DFT results

Ba2CaSiO5 (P-42m) / PBEsol / average high-frequency dielectric constant 3.593 / polarization-averaged long-wavelength refractive index 1.896 / Δn (n<sub>e</sub> − n<sub>o</sub>) -0.004
LaCd (No. 63) / SG4 / ΔE<sub>f</sub> -0.27 eV atom⁻¹
Li<sub>2</sub>NaAuO (No. 123) / LDA / average volume per atom 13.7 Å³ per atom
Na<sub>2</sub>NiBr<sub>5</sub> (No. 107) / SevenNet-l3i5 (machine-learned potential) (remark: doubtful: it relaxed to a cell whose proportions differ from the given one's by over 8%) / ΔE<sub>f</sub> -0.88 eV atom⁻¹
LiTaRuPb (F-43m) / rMS-RPBEl / average volume per atom 16.2 Å³ per atom
CdZn<sub>6</sub>Te<sub>7</sub> (No. 160) / Stillinger-Weber (force field) / K<sub>0</sub> 50 GPa
YLa (P-6m2) / PBEsol / lowest zone-center optical phonon frequency (negative if imaginary) 52.92 cm-1
VRh<sub>3</sub> (No. 166) / HSE06 / density of states N(E) averaged over approximately E<sub>F</sub> ± 0.4 eV 0.431 states/eV per atom
Cu<sub>3</sub>NCl<sub>2</sub>I (No. 6) / r2SCAN (remark: without LO-TO splitting) / highest-frequency Γ mode without LO–TO splitting 677 cm-1
IrAl<sub>3</sub> (No. 63) / r2SCAN+SOC / density of states N(E) averaged over approximately E<sub>F</sub> ± 0.2 eV 0.206 states/eV per atom
RbScPH (No. 186) / HSE06 / calculated bandgap energy 2.90 eV
NiAuSn4 (P4/mmm) / SCAN / density of states N(E) averaged over approximately E<sub>F</sub> ± 0.2 eV 0.356 states/eV per atom
Ti<sub>5</sub>MoAl<sub>2</sub>C<sub>4</sub> (No. 156) / HSE06 / density of states N(E) averaged over approximately E<sub>F</sub> ± 0.4 eV 0.236 states/eV per atom
AgZn2AlS2O2 (Fmm2) / r2SCAN (remark: doubtful) / static relative permittivity 10.0
CaSbO<sub>2</sub>Cl (No. 11), +2% biaxial strain in the (001) plane, other dimensions held / revTPSS / calculated E<sub>g</sub> (direct) 3.941 eV
Mg2LaAgF8 (I4/mmm) / PBEsol (remark: doubtful: the cell is unstable against strain in DFT) / C11 160.2 GPa / C12 30.55 GPa / C13 61.83 GPa / C33 224.1 GPa / C44 -90.10 GPa
Hf<sub>4</sub>GeC<sub>2</sub>S (No. 187) / rev-vdW-DF2 / ΔE<sub>f</sub> -1.24 eV atom⁻¹
Nb5Cu (Cmmm) / MACE-MPA-0 (machine-learned potential) / ΔE<sub>f</sub> 0.04 eV atom⁻¹
Ga<sub>3</sub>AlP<sub>3</sub>Sb (No. 160) / PET-OMAD-S (machine-learned potential) / Debye temperature derived from elastic moduli 360.0 K
TaMo<sub>5</sub> (No. 10), -1% uniaxial strain along [100] / PBEsol (remark: doubtful: it relaxed to a cell whose proportions differ from the given one's by over 8%) / average volume per atom 15.6 Å³ per atom
CoNiSi<sub>2</sub> (No. 31) / MACE-MPA-0 (machine-learned potential) / ΔE<sub>f</sub> -0.54 eV atom⁻¹
MgHf<sub>2</sub>Sn (No. 123) / vdW-DF-C09 / average volume per atom 20.8 Å³ per atom
KVOBr3Cl (P1), +0.75% biaxial strain in the (001) plane / PBEsol (remark: doubtful) / static relative permittivity 8.7
TiSi<sub>3</sub>C<sub>4</sub> (No. 160) / RS-DDH / calculated bandgap energy 1.77 eV